DFT results

Crystal	Space group	System	Theory	Calculated VBM–CBM gap [eV]
La2ScAlO6	P-6m2, #187	-	mBJ	4.45
B6N5P	R3, #146	biaxially strained by -3.6% in the (0001) plane, cell otherwise fixed	GFN1-xTB (tight binding)	6.27
HfSnO4	Pmma, #51	(100) biaxial strain, ε = -4.5%	PBEsol0	5.69
NbS2	-	ultrathin sheet, at the lattice parameters of NbSe2	DFT-r2SCAN	0.00